First-principles data

amorphous indium zinc oxide with an atomic In:Zn ratio of 1:2, Zn atom (bonded to 4 O at 1.96 to 2.00 Å) (the 2nd highest in coupling of 3 such), defect-free, quenched sample 1; LAK on r2SCAN geometries (remark: such values missed their lab check; a learned potential made the glass); QCC C_Q for Zn-67: 16.5 MHz
amorphous InGaZnO4 with a low mass density of 5.24 g cm⁻³, Zn atom (bonded to 4 O; 3.07 Å from the defect) at interstitial H (charge -1; as H on metal; nearest metals Zn at 1.6 Å, Zn at 1.7 Å, Ga at 2.7 Å, Zn at 3.1 Å and In at 3.1 Å); LAK on r2SCAN geometries (remark: such values missed their lab check; a learned potential made the glass; usually not the lowest form at this charge); QCC C_Q for Zn-67: 6.7 MHz
amorphous gallium zinc oxide with an atomic Ga:Zn ratio of 1:1, Zn atom (bonded to 5 O; to 4 O without the defect; 2.44 Å from the defect) at interstitial H (charge -1; as a hydroxyl; nearest metals Ga at 2.4 Å, Zn at 2.4 Å, Ga at 2.7 Å, Ga at 2.8 Å and Ga at 2.8 Å); LAK on r2SCAN geometries (remark: such values missed their lab check; a learned potential made the glass; metals trap two of the electrons, and in HSE06 such forms are almost never as stable as charge +1; includes a lasting rearrangement of the glass); QCC C_Q for Zn-67: 22.6 MHz
a-InGaZnO (In:Ga:Zn = 1:1:4), Zn atom (bonded to 4 O at 1.93 to 2.03 Å), defect-free, quenched sample 4; LAK on r2SCAN geometries (remark: such values missed their lab check; a learned potential made the glass); QCC C_Q for Zn-67: -13.4 MHz
amorphous In-Ga-Zn oxide (In:Ga:Zn = 2:1:2), Zn atom (bonded to 4 O; 3.56 Å from the defect) at interstitial H (charge +1; as a hydroxyl; nearest metals Ga at 2.3 Å, Zn at 2.4 Å, Ga at 2.5 Å, Ga at 2.9 Å and In at 3.3 Å); DFT (r2SCAN) (remark: such values missed their lab check; a learned potential made the glass; includes a lasting rearrangement of the glass); QCC C_Q for Zn-67: 25.3 MHz; η (EFG): 0.43
amorphous indium zinc oxide with an atomic In:Zn ratio of 1:5, Zn atom (neighbours O at 1.98, 2.01 and 2.02 Å; H at 1.69 Å; nearest metal Zn at 2.79 Å; 1.68 Å from the defect) at an O vacancy holding one H (charge -1; as H on metal; the missing O was bonded to 4 Zn; nearest metals Zn at 1.8 Å, Zn at 1.9 Å, Zn at 2.1 Å, Zn at 2.7 Å and Zn at 3.1 Å); LAK on r2SCAN geometries (remark: such values missed their lab check; a learned potential made the glass; it may ionize in a larger cell; metals trap two of the electrons, and in HSE06 such forms are almost never as stable as charge +1); QCC C_Q for Zn-67: 14.0 MHz; η (EFG): 0.38
amorphous indium zinc oxide with an atomic In:Zn ratio of 1:3, Zn atom (bonded to 4 O; 2.92 Å from the defect) at interstitial H (charge +1; as a hydroxyl; nearest metals Zn at 2.4 Å, Zn at 2.4 Å, Zn at 2.5 Å, Zn at 2.9 Å and Zn at 2.9 Å); HSE06 on r2SCAN geometries (remark: such values missed their lab check; a learned potential made the glass); QCC C_Q for Zn-67: 18.5 MHz
a-InGaZnO (In:Ga:Zn = 1:3:2), Zn atom (bonded to 4 O; 2.67 Å from the defect) at interstitial H (charge +1; as a hydroxyl; nearest metals Zn at 2.4 Å, In at 2.4 Å, Zn at 2.5 Å, Zn at 2.7 Å and Zn at 2.7 Å); DFT (r2SCAN) (remark: such values missed their lab check; a learned potential made the glass); QCC C_Q for Zn-67: -20.5 MHz; η (EFG): 0.29
a-InGaZnO (In:Ga:Zn = 5:1:6), Zn atom (bonded to 4 O; 3.88 Å from the defect) at interstitial H (charge -1; as a hydroxyl; nearest metals Zn at 2.4 Å, Zn at 2.5 Å, Zn at 2.5 Å, Ga at 2.7 Å and In at 2.8 Å); HSE06 on r2SCAN geometries (remark: such values missed their lab check; a learned potential made the glass; it may ionize in a larger cell; metals trap two of the electrons, and in HSE06 such forms are almost never as stable as charge +1; includes a lasting rearrangement of the glass); QCC C_Q for Zn-67: -28.3 MHz
a-InGaZnO (In:Ga:Zn = 2:1:3), Zn atom (bonded to 4 O at 1.84 to 2.10 Å), defect-free, quenched sample 2; DFT (r2SCAN) (remark: such values missed their lab check; a learned potential made the glass); QCC C_Q for Zn-67: -31.9 MHz; η (EFG): 0.53
amorphous In-Ga-Zn oxide (In:Ga:Zn = 3:1:2), Zn atom (bonded to 4 O; 3.03 Å from the defect) at an O vacancy (charge +2; the missing O was bonded to 1 In, 1 Ga and 2 Zn; nearest metals Ga at 1.9 Å, In at 2.4 Å, Zn at 2.4 Å, Zn at 2.9 Å and Zn at 3.0 Å); LAK on r2SCAN geometries (remark: such values missed their lab check; a learned potential made the glass; includes a lasting rearrangement of the glass); QCC C_Q for Zn-67: 25.2 MHz
amorphous indium zinc oxide with an atomic In:Zn ratio of 1:1, Zn atom (bonded to 4 O; 3.89 Å from the defect) at an O vacancy holding two H (charge 0; as two H on metals; the missing O was bonded to 2 In and 1 Zn; nearest metals Zn at 1.9 Å, In at 2.0 Å, In at 2.1 Å, In at 3.1 Å and In at 3.4 Å); LAK on r2SCAN geometries (remark: such values missed their lab check; a learned potential made the glass; includes a lasting rearrangement of the glass); QCC C_Q for Zn-67: 23.6 MHz
a-InGaZnO (In:Ga:Zn = 1:1:2), Zn atom (with a share of the trapped electrons; neighbours O at 1.94 and 2.01 Å; nearest metal Zn at 2.50 Å; 3.21 Å from the defect) at an O vacancy holding one H (charge -1; as H on metal; the missing O was bonded to 1 Ga and 2 Zn; nearest metals Ga at 1.8 Å, Zn at 2.0 Å, Zn at 2.6 Å, Zn at 3.2 Å and Zn at 3.7 Å); HSE06 on r2SCAN geometries (remark: such values missed their lab check; a learned potential made the glass; it may ionize in a larger cell; metals trap two of the electrons, and in HSE06 such forms are almost never as stable as charge +1; includes a lasting rearrangement of the glass); QCC C_Q for Zn-67: 38.3 MHz; η (EFG): 0.52
a-InGaZnO (In:Ga:Zn = 2:2:1), Zn atom (bonded to 5 O; 2.46 Å from the defect) at interstitial H (charge -1; as a hydroxyl; nearest metals Zn at 2.5 Å, Ga at 2.5 Å, In at 2.7 Å, Ga at 2.8 Å and Ga at 2.8 Å); DFT (r2SCAN) (remark: such values missed their lab check; a learned potential made the glass; metals trap two of the electrons, and in HSE06 such forms are almost never as stable as charge +1); QCC C_Q for Zn-67: 15.6 MHz; η (EFG): 0.33
a-InGaZnO (In:Ga:Zn = 2:1:1), Zn atom (bonded to 4 O at 1.90 to 2.00 Å), defect-free, quenched sample 1; HSE06 on r2SCAN geometries (remark: such values missed their lab check; a learned potential made the glass); QCC C_Q for Zn-67: 13.9 MHz
amorphous In-Ga-Zn oxide (In:Ga:Zn = 1:3:6), Zn atom (bonded to 5 O; 3.72 Å from the defect) at an O vacancy holding two H (charge 0; as two H on metals; the missing O was bonded to 1 Ga and 3 Zn; nearest metals Ga at 1.9 Å, Zn at 2.0 Å, Zn at 2.0 Å, Zn at 2.3 Å and Ga at 3.4 Å); HSE06 on r2SCAN geometries (remark: such values missed their lab check; a learned potential made the glass); QCC C_Q for Zn-67: 11.7 MHz
amorphous gallium zinc oxide with an atomic Ga:Zn ratio of 1:5, Zn atom (bonded to 4 O; 3.05 Å from the defect) at interstitial H (charge +1; as a hydroxyl; nearest metals Zn at 2.4 Å, Zn at 2.5 Å, Zn at 2.5 Å, Zn at 2.6 Å and Zn at 2.6 Å); DFT (r2SCAN) (remark: such values missed their lab check; a learned potential made the glass); QCC C_Q for Zn-67: -18.4 MHz; η (EFG): 0.75
a-InGaZnO (In:Ga:Zn = 4:2:3), Zn atom (bonded to 5 O; to 4 O without the defect; 3.87 Å from the defect) at interstitial H (charge -1; as H on metal; nearest metals In at 1.8 Å, Ga at 2.3 Å, Ga at 2.7 Å, Zn at 2.8 Å and Zn at 3.0 Å); HSE06 on r2SCAN geometries (remark: such values missed their lab check; a learned potential made the glass; usually not the lowest form at this charge); QCC C_Q for Zn-67: 26.8 MHz
a-InGaZnO (In:Ga:Zn = 3:1:1), Zn atom (bonded to 4 O; 3.60 Å from the defect) at an O vacancy holding one H (charge +1; as H on metal; the missing O was bonded to 3 In and 1 Ga; nearest metals Ga at 1.7 Å, In at 2.3 Å, In at 2.6 Å, In at 2.7 Å and In at 3.3 Å); HSE06 on r2SCAN geometries (remark: such values missed their lab check; a learned potential made the glass); QCC C_Q for Zn-67: 32.4 MHz